Simulation summary

DFT-PBEsol predicts that a neutral Ga vacancy in In3GaAs3Sb (R3m) (32-atom cell, from the pure elements) (remark: doubtful) has a defect formation energy of 2.23 eV.
mBEEF predicts that a neutral missing selenium atom (v$_{Se}$) (site 4 of 5) in Hg$_{6}$SSe$_{5}$ (#8) (24-atom cell, from the pure elements) (remark: doubtful: it includes the strain energy of another functional's geometry) has a defect formation energy of 0.96 eV.
DFT (LDA) gives a neutral missing nitrogen atom (v$_{N}$) in Mg$_{2}$Zr$_{4}$CN (#164) (32-atom cell, from the pure elements) (remark: doubtful: it includes the strain energy of another functional's geometry) a defect formation energy of 4.89 eV.
DFT-HSE06 predicts that a neutral missing lanthanum atom (v$_{La}$) in LaMnNP (#129) (32-atom cell, from the pure elements) (remark: doubtful: it includes the strain energy of another functional's geometry) has a defect formation energy of 4.62 eV.